First-principles data

Within GW (G0W0@PBE), lithium hydride in Fm-3m is found to have a theoretical lowest direct band-gap energy E<sub>dir</sub> of 4.845 eV.
C<sub>6</sub>Si<sub>5</sub>Sn in P3m1 ((0001) plane strained biaxially by +1.5%) was studied in PBE, where its ε<sub>zz</sub> (z normal to the (0001) plane) equals -0.320 %.
Within PBEsol, K2LaScTe4 in C2/m is found to have a lowest ω<sub>opt</sub>(Γ) (< 0 if imaginary) of 59.44 1/cm.
lithium hexafluorobismuthate in R-3 was studied in PBE+D3 (remark: doubtful), where its m<sub>h</sub>* (harmonic average over directions) equals 6.790 m_0.
HfO<sub>6</sub>SnSr<sub>2</sub> in P4/mmm was studied in PW91, where its theoretical E<sub>g</sub> equals 1.98 eV.
BrClLiNa in R3m (pressure: 0.5 GPa) was studied in PBE, where its theoretical E<sub>g</sub> equals 4.55 eV.
Within PBE, Cu<sub>3</sub>Ni<sub>3</sub>Sn<sub>2</sub> in R-3m is found to have a length of lattice vector a of 4.269 Å, a length of lattice vector c of 20.96 Å, a mass density of 9.096 g/cm³ and an average nearest-neighbor distance of 2.558 Å.
A freestanding sheet of MoReSe<sub>4</sub> (+0.75% uniaxial strain along the shortest lattice vector) was studied in PBE, where its theoretical E<sub>g</sub> equals 0.00 eV.